Formula  Symmetry  System  Theory  Remark  Result
cubic ordered Zn$_{0.75}$Cd$_{0.25}$IrRhAl  P-43m  using the Mg$_{3}$CdIr$_{4}$Rh$_{4}$Al$_{4}$ cell parameters  optB88-vdW  doubtful  N(E) within ~0.4 eV of E$_{F}$ 0.349 states/eV per atom
monoclinic Mo$_{4}$Rh$_{8}$Co$_{3}$Ni  Cm  -  r2SCAN+rVV10  -  N(E) within ~0.4 eV of E$_{F}$ 0.702 states/eV per atom; spin polarization near the Fermi level -1.10 %; maximum atom-resolved spin moment 1.673 μ_B
tetragonal W$_{6}$CoMn$_{2}$Ni$_{3}$  P4mm  -  PBEsol  doubtful  N(E) within ~0.4 eV of E$_{F}$ 0.899 states/eV per atom; maximum atom-resolved spin moment 1.776 μ_B
tetragonal Co$_{2}$Pt$_{2}$Ni$_{3}$Al$_{7}$  P4/mmm  (001) biaxial strain, ε = +1%  PBEsol  -  N(E) within ~0.4 eV of E$_{F}$ 0.472 states/eV per atom; strain energy 1.085 meV atom⁻¹; average in-plane normal stress (+ tensile, − compressive) 0.976 GPa
orthorhombic ordered Ir$_{2}$Si$_{0.5}$Ge$_{0.5}$  Pmn2$_{1}$  -  v2-sregTM  -  N(E) within ~0.4 eV of E$_{F}$ 0.509 states/eV per atom
trigonal ordered NbReS$_{2.5}$Te$_{1.5}$  P3m1  (0001) biaxial strain, ε = -2%  LDA  -  N(E) within ~0.4 eV of E$_{F}$ 0.689 states/eV per atom
RaSr2Hg6As6  P-31m  on the lattice of RaSr2Cd6As6  r²SCAN  -  N(E) within ~0.4 eV of E$_{F}$ 0.079 states/eV per atom
trigonal NbMoS$_{4}$  P-3m1  -  GFN1-xTB (tight binding)  doubtful: it relaxed to a cell whose proportions differ from the given one's by over 8%  N(E) within ~0.4 eV of E$_{F}$ 0.464 states/eV per atom
monoclinic ordered Ta$_{0.25}$Nb$_{0.75}$N  P2$_{1}$/m  pressurized to 3 GPa  SCAN  -  N(E) within ~0.4 eV of E$_{F}$ 0.365 states/eV per atom
Cr2ZrS4  C2/m  spins alternating (010) planes  r²SCAN  -  N(E) within ~0.4 eV of E$_{F}$ 0.493 states/eV per atom; maximum atom-resolved spin moment 3.289 μ_B; ΔE vs. ferromagnetic start 34.79 meV per Cr atom
Pu3Cd  P4mm  -  rev-vdW-DF2  -  N(E) within ~0.4 eV of E$_{F}$ 2.528 states/eV per atom; maximum atom-resolved spin moment 4.270 μ_B
monoclinic Pb$_{5}$Se$_{7}$  C2/m  -  PBEsol  -  N(E) within ~0.4 eV of E$_{F}$ 0.490 states/eV per atom
trigonal InAl$_{2}$NAs$_{2}$  P3m1  -  r2SCAN-L  -  N(E) within ~0.4 eV of E$_{F}$ 0.104 states/eV per atom
rhombohedral GeSn$_{10}$C$_{3}$  R3m  -  rev-vdW-DF2  -  N(E) within ~0.4 eV of E$_{F}$ 0.373 states/eV per atom
tetragonal FePdSb  P4/nmm  parallel spins  PBEsol  -  N(E) within ~0.4 eV of E$_{F}$ 0.794 states/eV per atom; spin polarization near the Fermi level -35.23 %; maximum atom-resolved spin moment 2.434 μ_B
hexagonal Sc$_{3}$Hf$_{3}$MnTeSe  P-6  spins antiparallel between neighbouring (10-10) planes  r²SCAN  -  N(E) within ~0.4 eV of E$_{F}$ 0.713 states/eV per atom; maximum atom-resolved spin moment 1.699 μ_B